DFT results

- germanium, substitutional mercury dopant, at the measured lattice, charge 0, spin 1, about C3v symmetry, nucleus: Hg with 4 Ge at 2.50 to 2.57 Å, part of the defect and with the most spin: HSE06 hybrid DFT (remark: the ground state is unsure; probably depends on the cell's size; sensitive to the k-mesh; rough, as it's sensitive to the k-mesh; the isotropic part lacks core polarization) smallest-magnitude principal value of the ¹⁹⁹Hg hyperfine tensor -301 MHz, middle principal ¹⁹⁹Hg hyperfine interaction constant by absolute value -301 MHz, ¹⁹⁹Hg hyperfine tensor eigenvalue of largest absolute value -478 MHz